Simulation summary

We ran r2SCAN on Al at the [-111] Σ13 (431) symmetric tilt grain boundary in fcc Cu (on a Cu site at a distance of 2.4 Å from the grain boundary plane, 1 solute atom per 0.98 nm² of boundary) (remark: this method missed its lab check) and found that its solute segregation energy, referenced to a substitutional site in bulk Cu (negative values favour segregation) is -0.03 eV.